According to r²SCAN, YbAuAl in Pnma has a G-modulus of 34.5 GPa, a Young's modulus of 91.4 GPa, a Poisson's ratio ν of 0.32, a density ρ of 10.7 g/cm3, a B of 85.9 GPa and an A$_U$ of 0.61.
According to r2SCAN+U, triclinic InU$_3$O$_{10}$ in P$\bar{1}$ has a G-modulus of 52.3 GPa, a Young's modulus of 138 GPa, a Poisson's ratio ν of 0.32, a density ρ of 7.66 g/cm3, a B of 122 GPa and an A$_U$ of 3.3.
According to r²SCAN, monoclinic BaZrV$_2$O$_8$ in C2/m has a G-modulus of 26.5 GPa, a Young's modulus of 67.5 GPa, a Poisson's ratio ν of 0.27, a density ρ of 3.85 g/cm3, a B of 38.5 GPa and an A$_U$ of 1.8.
According to r²SCAN, orthorhombic Sc$_4$RhCu$_3$ in Pmmm has a G-modulus of 41.7 GPa, a Young's modulus of 111 GPa, a Poisson's ratio ν of 0.33, a density ρ of 5.83 g/cm3, a B of 107 GPa and an A$_U$ of 0.27.
At the r²SCAN level, orthorhombic ScMgPt in Cmcm shows a G-modulus of 41.4 GPa, a Young's modulus of 110 GPa, a Poisson's ratio ν of 0.33, a density ρ of 7.85 g/cm3, a B of 104 GPa and an A$_U$ of 0.44.
At the r²SCAN level, tetragonal BaCu$_4$As$_3$ in P4/mmm shows a G-modulus of 26.9 GPa, a Young's modulus of 71.8 GPa, a Poisson's ratio ν of 0.34, a density ρ of 6.79 g/cm3, a B of 72.9 GPa and an A$_U$ of 0.89.
According to r2SCAN+rVV10, rhombohedral SrCr$_4$Se$_8$ in R$\bar{3}$m has a G-modulus of 19.4 GPa, a Young's modulus of 49.9 GPa, a Poisson's ratio ν of 0.29, a density ρ of 4.79 g/cm3, a B of 35.8 GPa and an A$_U$ of 1.7.
According to r²SCAN, Mg2TaN3 in C2/m has a G-modulus of 149 GPa, a Young's modulus of 358 GPa, a Poisson's ratio ν of 0.20, a density ρ of 7.23 g/cm3, a B of 199 GPa and an A$_U$ of 0.44.
According to r²SCAN, tetragonal Sr$_4$CaSi$_3$ in I4/mcm has a G-modulus of 26.0 GPa, a Young's modulus of 62.8 GPa, a Poisson's ratio ν of 0.21, a density ρ of 3.14 g/cm3, a B of 35.9 GPa and an A$_U$ of 0.29.
At the r²SCAN level, rhombohedral thallium(I) hexafluoroarsenate in R$\bar{3}$ shows a G-modulus of 8.1 GPa, a Young's modulus of 21.3 GPa, a Poisson's ratio ν of 0.32, a density ρ of 5.39 g/cm3, a B of 20.2 GPa and an A$_U$ of 2.1.
At the r2SCAN+U level, monoclinic Ba$_2$CaCoV$_2$F$_{14}$ in C2/c shows a G-modulus of 30.3 GPa, a Young's modulus of 79.0 GPa, a Poisson's ratio ν of 0.30, a density ρ of 4.51 g/cm3, a B of 67.0 GPa and an A$_U$ of 0.15.
At the r²SCAN level, Ce2WC2 in P42/mnm shows a G-modulus of 68.4 GPa, a Young's modulus of 173 GPa, a Poisson's ratio ν of 0.26, a density ρ of 9.65 g/cm3, a B of 122 GPa and an A$_U$ of 0.18.
According to r²SCAN, cubic Os$_3$Sn$_7$ in Im$\bar{3}$m has a G-modulus of 37.4 GPa, a Young's modulus of 103 GPa, a Poisson's ratio ν of 0.37, a density ρ of 11.1 g/cm3, a B of 133 GPa and an A$_U$ of 1.3.
According to r²SCAN, trigonal PdTi$_3$S$_6$ in P$\bar{3}$1c has a G-modulus of 36.2 GPa, a Young's modulus of 92.6 GPa, a Poisson's ratio ν of 0.28, a density ρ of 4.06 g/cm3, a B of 68.7 GPa and an A$_U$ of 1.4.
At the r²SCAN level, cubic Ti$_3$SiN$_4$ in Pm$\bar{3}$m shows a G-modulus of 126 GPa, a Young's modulus of 323 GPa, a Poisson's ratio ν of 0.28, a density ρ of 5.00 g/cm3, a B of 248 GPa and an A$_U$ of 0.45.
At the r2SCAN+rVV10 level, tetragonal Sr$_5$Bi$_2$OS in P4/mmm shows a G-modulus of 29.7 GPa, a Young's modulus of 72.7 GPa, a Poisson's ratio ν of 0.22, a density ρ of 5.37 g/cm3, a B of 43.9 GPa and an A$_U$ of 0.09.